Simulation summary

rhombohedral Ti₂NAs [#160], (112̄0) surface, 6.3 Å film
functional: LDA
DOS within ~0.2 eV of EF: 0.603 states/eV per atom

trigonal ordered WSSe₀.₅Te₀.₅ [#156], Po(Te) (site 1 of 2), 1 in 8
functional: HSE06
remark: doubtful: it includes the strain energy of another functional's geometry
energy of substitution: 0.73 eV

monoclinic Mo₂WMn₆Si₃ [#12]
functional: PBEsol
longitudinal sound speed in the polycrystalline material: 7.042 km/s
aggregate shear-wave velocity VS: 3.792 km/s
ΘD (elastic): 554.0 K

tetragonal SrBe₂PAs [#107], neutral V(Be), 25-atom cell, from the pure elements
functional: PET-OMat-S+D3(BJ) (machine-learned potential)
E_form: 1.61 eV

monoclinic CsAuSe₃ [#15], (001) surface, 3.5 Å film
functional: r2SCAN
valence band maximum below the vacuum level: 5.05 eV

VSnS4 [Imma]
functional: PBEsol
formation energy: -0.60 eV atom⁻¹

AlB2-type NbB₂, neutral Cᵢ, 24-atom cell
functional: PBEsol
DOS within ~0.4 eV of EF: 0.292 states/eV per atom

Ta5NbTe8 [Pm]
functional: PBEsol
formation energy: -0.35 eV atom⁻¹